Calculated properties

1. Pt2Si3 in Pnma: r²SCAN bare plasma frequency ω_pl 3.82 eV, square root of the mean-square Fermi velocity 6.83 ×10⁵ m/s, product of electrical resistivity ρ and carrier mean free path λ 24.3 ×10⁻¹⁶ Ω m², minimum plasma energy ħω_p 1.69 eV, highest plasma frequency ω_p in any direction 5.12 eV, figure of merit ρλ along the optimal transport axis 13.6 ×10⁻¹⁶ Ω m²
2. CsMgRhCl6 in P312: r2SCAN+rVV10 energy separation between the two highest valence bands 0.02 eV